DFT results

| Formula | Case | Method | Remark | log₁₀ of the net reaction rate per surface site (s⁻¹) at 250 °C, side reactions ignored | log₁₀ of the net reaction rate per surface site (s⁻¹) at 400 °C, side reactions ignored | log₁₀ of the net reaction rate per surface site (s⁻¹) at 550 °C, side reactions ignored |
|---|---|---|---|---|---|---|
| amorphous SiO2 dried to 1.4 free OH per nm², with strained Si atoms exposed | reaction MoCl5 → MoCl4* + Cl* at a full inhibitor layer of butanethiol (bound by BuSH → C4H9S* + H*; 0.7 per nm²), at a gas pressure of 10 Pa, in a 1.45 nm² simulation cell | transition-state theory on optB88-vdW//r2SCAN+rVV10 | not checked against measurements; one patch of a glass that a learned potential made; the product can fall back, so it assumes a further step that takes 1 s; the slab has a lower form; with estimated vibrations | -2.5 | -4.9 | -6.4 |